crystal	case	theory	remark	avg. reaction energy, zero to current coverage [eV]
initially bare Ru(0001), after adsorbing 15.9 H per nm²	reaction H(g) → H(surface), 0.76 nm² cell	r²SCAN+rVV10	this method missed its lab check	-3.00
hydroxylated m-ZrO₂(1̄11) (4.5 bridging OH nm⁻²) after exchange of 1.5 OH nm⁻² for F	reaction OH(surface) + 1/2 F2(g) → F(surface) + 1/2 O2(g) + 1/2 H2(g), 1.33 nm² supercell	RPBE//r²SCAN+rVV10	not checked against measurements	-0.95